Calculated properties

LaLuO3 crystallized in a perovskite lattice, (111) film at +2% biaxial strain, space group P21/c, pseudocubic axes a ≤ b ≤ c | LDA (remark: the same calculation in r2SCAN+rVV10 missed its lab check; r2SCAN+rVV10 missed a lab check of how strain shifts anatase's soft mode) | soft-mode wavenumber along a 132 cm-1 | soft-mode frequency along the b axis 132 cm-1 | c-axis soft-mode frequency 89 cm-1 | soft-mode fraction of the ionic dielectric constant along a 0.19 | Δε_soft/ε_ion along b 0.19 | Δε_soft/ε_ion along c 0.37
a-In-Zn-O (cation ratio In:Zn = 1:2), O atom (neighbours In at 2.09 Å (which has 5 O), In at 2.22 Å (6 O), In at 2.29 Å (6 O), In at 2.31 Å (6 O)), defect-free, quenched sample 6 | HSE06 ΔSCF on r2SCAN geometries (remark: not checked against measurements; a learned potential made the glass) | O 1s chemical shift in binding energy, referenced to the average of all O sites in the defect-free film -0.21 eV
AB-type thermal ALD of HfSi (A = HfBr4, B = SiH4) on Si-terminated HfSi(210) (lattice constants b < c < a), doses: 10 Pa for 2 s then 100 Pa for 10 s, with 5 s purges | a mean-field microkinetic model on optB88-vdW//rev-vdW-DF2 (worse than guessing on published processes) (remark: this model missed its lab check; some by-products' volatility is assumed; no growth of HfSi; that may be false, as this functional puts deposition too far uphill) | net growth per cycle (GPC) of Hf at 400 °C 0.00 atoms/nm² | net growth per cycle (GPC) of Si at 400 °C 0.00 atoms/nm²
low-cristobalite SiO2(101) with 4.9 single silanol groups per square nanometre, reaction O-Ni(iPr-amd)* + H2O + H2O → O-Ni(OH)* + HiPr-amd + H2O (co-reactant's ligand exchange; following O-H* + Ni(iPr-amd)2 → O-Ni(iPr-amd)* + HiPr-amd; the grafted Ni is bonded to one O and one OH of the surface; iPr-amd = N,N'-diisopropylacetamidinato), 1.63 nm² cell | HSE06-D3(BJ)//r2SCAN+rVV10 (remark: r2SCAN+rVV10 missed its lab check on barriers; a higher saddle may lie on the way; a spin crossing wasn't calculated; the reference surface isn't in its lowest form; the reference surface relaxed to a lower form) | activation energy from the adsorbed state 0.57 eV | transition-state energy relative to the separated reactants -1.07 eV | reverse reaction barrier relative to the adsorbed product state 0.43 eV | effective energy barrier including the desorption step (largest climb from any state to any later state) 2.14 eV